## pristine CoSi2(111) terminated by a complete Si–Co–Si triple layer, surface Si atom (bonded to 3 Co and 2 Si, and to Si of the adsorbate; level with the adsorbate-free surface's top heavy atom) beside intact adsorbed SiH2, areal coverage of 0.91 per square nanometer
r2SCAN+rVV10 results
d_min(Si–Co): 2.23 Å
longest Si–Co bond: 2.35 Å
length of the shortest silicon–silicon bond: 2.58 Å
d_max(Si–Si): 2.61 Å
silicon–silicon bond length to the adsorbed species: 2.37 Å